a-InGaZnO4 (cooling rate 3 K/ps), O atom (bonded to 2 In, 1 Ga and 1 Zn; 3.18 Å from the defect) at an O vacancy (charge +2; the missing O was bonded to 1 In, 1 Ga and 1 Zn; nearest metals Zn at 2.3 Å, Zn at 2.8 Å, Ga at 3.0 Å, Ga at 3.0 Å and In at 3.2 Å); DFT (r2SCAN) (remark: not checked against measurements; a learned potential made the glass; without the cell's charged background, about 0.2 eV higher per unit of positive charge; with the core hole its sign may differ); initial-state O 1s core-level binding energy shift relative to the O average in the defect-free film 0.11 eV; change in the atom's initial-state O 1s binding energy on introducing the defect 0.18 eV